| formula | symmetry | method | result |
|---|---|---|---|
| CaLaNiFeO6 | No. 7 | r2SCAN+U | avg. Bader vol. (Ca) 11.4 Å³; avg. Bader vol. (La) 16.7 Å³; avg. Bader vol. (Ni) 7.7 Å³; avg. Bader vol. (Fe) 6.4 Å³; avg. Bader vol. (O) 11.5 Å³ |
| Ag2BiScSe4 (silver bismuth scandium selenide) | No. 10 | r2SCAN | avg. Bader vol. (Ag) 19.8 Å³; avg. Bader vol. (Bi) 22.7 Å³; avg. Bader vol. (Sc) 11.3 Å³; avg. Bader vol. (Se) 28.6 Å³ |
| YNiRh2Ga4 | R-3m | r2SCAN | avg. Bader vol. (Y) 16.5 Å³; avg. Bader vol. (Ni) 11.8 Å³; avg. Bader vol. (Rh) 19.5 Å³; avg. Bader vol. (Ga) 15.1 Å³ |
| Nb12O29(SeO4) | No. 5 | r2SCAN | avg. Bader vol. (Nb) 9.3 Å³; avg. Bader vol. (Se) 7.8 Å³; avg. Bader vol. (O) 15.0 Å³ |
| MnP4O11 | No. 2 | r2SCAN+U | avg. Bader vol. (Mn) 10.2 Å³; avg. Bader vol. (P) 2.9 Å³; avg. Bader vol. (O) 16.7 Å³ |
| Rh-In-Ga compound RhInGa2 | No. 63 | r2SCAN | avg. Bader vol. (Rh) 19.0 Å³; avg. Bader vol. (In) 18.4 Å³; avg. Bader vol. (Ga) 15.9 Å³ |
| RbY2AgS4 | Cmcm | r2SCAN+rVV10 | avg. Bader vol. (Rb) 25.1 Å³; avg. Bader vol. (Ag) 19.1 Å³; avg. Bader vol. (Y) 14.8 Å³; avg. Bader vol. (S) 30.1 Å³ |
| Cs2KMn(CN)6 | No. 14 | r2SCAN | avg. Bader vol. (Cs) 40.2 Å³; avg. Bader vol. (K) 21.0 Å³; avg. Bader vol. (Mn) 8.0 Å³; avg. Bader vol. (C) 11.9 Å³; avg. Bader vol. (N) 24.6 Å³ |
| Ti-Rh compound TiRh | No. 65 | r2SCAN | avg. Bader vol. (Ti) 9.6 Å³; avg. Bader vol. (Rh) 19.8 Å³ |
| La3RhSn3Ge2 (lanthanum rhodium tin germanide) | No. 189 | r2SCAN | avg. Bader vol. (La) 23.5 Å³; avg. Bader vol. (Rh) 21.8 Å³; avg. Bader vol. (Sn) 26.4 Å³; avg. Bader vol. (Ge) 27.5 Å³ |
| Na2Li3CoO4 | Pnnm | r2SCAN+U | avg. Bader vol. (Na) 8.3 Å³; avg. Bader vol. (Li) 2.9 Å³; avg. Bader vol. (Co) 9.9 Å³; avg. Bader vol. (O) 17.3 Å³ |
| Fe2CoInN | P4/mmm | r2SCAN | avg. Bader vol. (Fe) 10.9 Å³; avg. Bader vol. (Co) 11.2 Å³; avg. Bader vol. (In) 16.6 Å³; avg. Bader vol. (N) 8.6 Å³ |
| Ca-Al compound Ca8Al3 | No. 2 | r2SCAN | avg. Bader vol. (Ca) 18.9 Å³; avg. Bader vol. (Al) 67.5 Å³ |
| Ti3O5F | No. 2 | r2SCAN+U | avg. Bader vol. (Ti) 7.3 Å³; avg. Bader vol. (O) 12.8 Å³; avg. Bader vol. (F) 11.7 Å³ |
| Sc6Zn5Ge (scandium zinc germanide) | No. 65 | r2SCAN | avg. Bader vol. (Sc) 12.2 Å³; avg. Bader vol. (Zn) 23.8 Å³; avg. Bader vol. (Ge) 28.6 Å³ |
| Tb4Ir7Ge6 | Im-3m | r2SCAN | avg. Bader vol. (Tb) 14.7 Å³; avg. Bader vol. (Ir) 20.0 Å³; avg. Bader vol. (Ge) 15.7 Å³ |
| AuRh2Te4 (gold rhodium telluride) | No. 12 | r2SCAN | avg. Bader vol. (Au) 21.7 Å³; avg. Bader vol. (Rh) 17.7 Å³; avg. Bader vol. (Te) 28.3 Å³ |
| Rh-Cu-Al compound Rh2CuAl3 | No. 65 | r2SCAN | avg. Bader vol. (Rh) 22.8 Å³; avg. Bader vol. (Cu) 16.2 Å³; avg. Bader vol. (Al) 5.7 Å³ |
| AuTeCl | No. 14 | r2SCAN+rVV10 | avg. Bader vol. (Au) 22.6 Å³; avg. Bader vol. (Te) 29.9 Å³; avg. Bader vol. (Cl) 28.2 Å³ |
| K-Au-Sn compound KAu4Sn2 | No. 120 | r2SCAN | avg. Bader vol. (K) 21.7 Å³; avg. Bader vol. (Au) 24.6 Å³; avg. Bader vol. (Sn) 22.8 Å³ |
| NbPtAuZn | P4mm | r2SCAN | avg. Bader vol. (Nb) 13.8 Å³; avg. Bader vol. (Pt) 18.9 Å³; avg. Bader vol. (Au) 19.6 Å³; avg. Bader vol. (Zn) 11.1 Å³ |
| Zn2CrWO6 (zinc chromium tungsten oxide) | No. 14 | r2SCAN+U | avg. Bader vol. (Zn) 9.1 Å³; avg. Bader vol. (Cr) 7.8 Å³; avg. Bader vol. (W) 9.5 Å³; avg. Bader vol. (O) 11.0 Å³ |
| Nb5FeRu10B4 (niobium iron ruthenium boride) | No. 83 | r2SCAN | avg. Bader vol. (Nb) 12.7 Å³; avg. Bader vol. (Fe) 10.6 Å³; avg. Bader vol. (Ru) 15.7 Å³; avg. Bader vol. (B) 7.2 Å³ |
| Yb-Pb compound Yb2Pb | No. 194 | r2SCAN | avg. Bader vol. (Yb) 20.7 Å³; avg. Bader vol. (Pb) 45.9 Å³ |